Computed values

* Ga3Al3N5As (Cm), +2% biaxial strain in the (001) plane: GGA-PBE largest Ga–ligand distance in the first coordination shell 2.083 Å, lattice strain perpendicular to the (001) planes -1.535 %
* orthorhombic strontium selenogallate (SrGa$_{2}$Se$_{4}$) (Cccm): r²SCAN largest Ga–ligand distance in the first coordination shell 2.452 Å